With GGA-PBEsol, we obtain for a neutral Mo antisite on the Ir site in Mo2Ir3Rh3 in P-6m2 (24-atom simulation cell) a DOS within ~0.4 eV of EF of 0.678 states/eV per atom. With GGA-PBEsol, we obtain for a F-on-S substitution (6-fold site) in trivanadium tetrasulfide in P63/m (site fraction 1/16) (remark: doubtful: the cell isn't fully relaxed) a DOS within ~0.4 eV of EF of 0.581 states/eV per atom. Calculations on neutral interstitial Te in ordered PtSe1.8Te0.2 in P3m1 (45-atom simulation cell) with optB88-vdW yield a DOS within ~0.4 eV of EF of 0.272 states/eV per atom. Calculations on In6PSb5 in C2/m with SG4 yield a DOS within ~0.4 eV of EF of 0.551 states/eV per atom. With WC, we obtain for an Au-on-Rh substitution in Ru2RhAl3 in P4/mmm (site fraction 1/4) a DOS within ~0.4 eV of EF of 0.517 states/eV per atom. Calculations on a neutral Ru vacancy (site 5 of 8) in W3MoRu12 in Pmm2 (32-atom cell) with optPBE-vdW yield a DOS within ~0.4 eV of EF of 0.995 states/eV per atom. Calculations on an I-on-Te substitution (6-fold site) in a sheet of Bi3Te4 (doped with 6.25% iodine) with GGA-PBEsol yield a DOS within ~0.4 eV of EF of 0.457 states/eV per atom. Calculations on VPt6Pd in P4/mmm with r²SCAN yield a DOS within ~0.4 eV of EF of 1.027 states/eV per atom.